DFT results

## SrAg2Ge2 in I4/mmm, (112) surface, ending in Ge over SrAg2
DFT-r2SCAN results
work function: 4.00 eV

## ZnCuSr2O2Se2(0001) slab in P3m1, no. 156, outermost layer Se, subsurface Zn
DFT-r2SCAN results
work function: 7.00 eV

## Au2AgMg3Y3(0001) slab in P-62m, no. 189, outermost layer Y3Ag, subsurface Mg3Au2
DFT-r2SCAN results
work function: 3.08 eV

## DyCrB4 in Pbam, (100) surface, ending in B (out of DyCrB2) over B, DyCrB (out of DyCrB2) and B
DFT-r2SCAN results
work function: 4.40 eV

## Co3YB2(11-20) slab in P6/mmm, no. 191, outermost layer YCoB2, subsurface 2 Co
DFT-r2SCAN results
work function: 3.15 eV

## SrMgZnGe2 in I-4m2, (101) surface, ending in half a plane of Sr over Mg
DFT-r2SCAN results
work function: 2.22 eV

## γ-Au5Zn8 in I-43m, (100) surface, ending in half a plane of Zn over 2 Zn and 4 Au
DFT-r2SCAN results
work function: 4.47 eV

## IrMo2B2(221) slab in Pnnm, no. 58, outermost layer B, subsurface Mo2B
DFT-r2SCAN results
work function: 4.94 eV

## Ir3Y2Si5(010) slab in Ibam, no. 72, outermost layer Si, subsurface Ir
DFT-r2SCAN results
work function: 4.00 eV

## Mn2FeGe in F-43m, (100) surface, ending in MnGe over MnFe
DFT-r2SCAN results
work function: 3.78 eV

## FeGe2 in C2/m, (001) surface, ending in Ge over Fe
DFT-r2SCAN results
work function: 4.77 eV

## In2Ti6N(101) slab in P4/mmm, no. 123, outermost layer TiIn, subsurface Ti2N
DFT-r2SCAN results
work function: 3.88 eV